First-principles data

Formula, Case, Method, Remark, Result
oxygen interstitial (O_i) in amorphous InGaZnO4, "at a site where it rests at charge 0 as a peroxide ion, with O bonded to Ga at 1.99 Å, Zn at 2.06 Å, In at 2.30 Å, and O bonded to Zn at 1.99 Å, Zn at 2.20 Å, Fermi level at the conduction band minimum, against ½O2", HSE06 (relaxed in HSE06), "a learned potential made the glass; not checked against measurements, and a related check on crystals missed; one site in one model", formation energy in charge state 0 1.11 eV; formation energy in charge state -1 0.00 eV; formation energy in charge state -2 -1.58 eV
1 ML H(fcc)/Ru(0001), "Al atom (bonded to 3 Cl, and to Ru of the surface) of intact adsorbed AlCl3, θ = 0.99 nm⁻²", r2SCAN on r2SCAN+rVV10 geometries, -, Al Bader charge (ground state) 2.32 e; atoms-in-molecules (AIM) charge on Al with the core vacancy present and its charge counted 2.05 e; change in adsorbate Bader electron population from the ground state to the core-hole state (overestimates electron transfer) 0.90